Calculated properties

GaAs (gallium arsenide) [F-43m, cubic], ordered alloy with P substituting for 1 of 4 As atoms, neutral Ga4As3P cell of symmetry P-43m, in tension along [111], other stresses relaxed / r2SCAN meta-GGA / transverse strain (along [1-10], at 1% tensile strain): -0.2 % / transverse strain (along [1-10], at 2.5% tensile strain): -0.4 % / transverse strain (along [1-10], at 5% tensile strain): -0.8 % / transverse strain (along [1-10], at 7.5% tensile strain): -1.0 % / transverse strain (along [1-10], at 10% tensile strain): -1.2 % / transverse strain (along [1-10], at 12.5% tensile strain): -1.3 %